According to DFT-r2SCAN, monoclinic YLu3Sb2Se2 [Cm, monoclinic] has a mass per unit volume of 8.271 g/cm^3, a mean nearest-neighbour distance of 2.911 Å, a unit cell dimension a of 13.75 Å, a unit-cell edge length b of 4.171 Å, a unit-cell edge length c of 7.219 Å and a lattice angle β of the conventional cell of 100.0 °.
At the DFT-r2SCAN level, rhombohedral In3Al2N3Sb2 [R3m, rhombohedral] shows a mass per unit volume of 5.757 g/cm^3, a mean nearest-neighbour distance of 2.173 Å, a unit cell dimension a of 3.449 Å and an avg. NN distance at the N site (4 neighbors) of 2.118 Å.
According to DFT-PBEsol, monoclinic nickel(II) metaphosphate [C2/m, monoclinic] (remark: doubtful) has a mass per unit volume of 3.259 g/cm^3, a unit-cell edge length c of 8.532 Å and a lattice angle β of the conventional cell of 93.71 °.
In experiments on SrCuO2 (P4/mmm), a = 3.925 Å (synthesised at high pressure and temperature). In experiments on SrCuO2 (Cmcm), the density is 5.32 g/cm³ (single crystal, X-ray density). According to DFT-r2SCAN, tetragonal SrCuO2 has a mass per unit volume of 5.749 g/cm^3, a mean nearest-neighbour distance of 2.121 Å, a unit cell dimension a of 3.916 Å, a unit-cell edge length c of 3.450 Å and an avg. NN distance at the Cu site (4 neighbors) of 1.958 Å.
According to DFT-r2SCAN, hexagonal ScNb3 [P6_3/mmc, hexagonal] has a mass per unit volume of 6.795 g/cm^3, a mean nearest-neighbour distance of 2.869 Å, a unit cell dimension a of 6.067 Å, a unit-cell edge length c of 4.963 Å and an avg. NN distance at the Nb site (12 neighbors) of 3.024 Å.
According to DFT-r2SCAN, monoclinic HfPbGe2O8 [P2/m, monoclinic] has a mass per unit volume of 8.097 g/cm^3, a mean nearest-neighbour distance of 1.935 Å, a unit cell dimension a of 4.675 Å, a unit-cell edge length b of 3.084 Å, a unit-cell edge length c of 9.375 Å and a lattice angle β of the conventional cell of 91.19 °.
At the DFT-r2SCAN level, rhombohedral ordered AlAs0.4Sb0.6 [R3m, rhombohedral] shows a mass per unit volume of 4.033 g/cm^3, a mean nearest-neighbour distance of 2.546 Å, a unit cell dimension a of 4.227 Å, a unit-cell edge length c of 51.88 Å and an avg. NN distance at the Al site (4 neighbors) of 2.592 Å.
According to DFT-r2SCAN, Hg6SeTe5 [P3m1] has a mass per unit volume of 7.691 g/cm^3, a mean nearest-neighbour distance of 2.804 Å, a unit cell dimension a of 4.599 Å, a unit-cell edge length c of 22.64 Å and an avg. NN distance at the Hg site (4 neighbors) of 2.822 Å.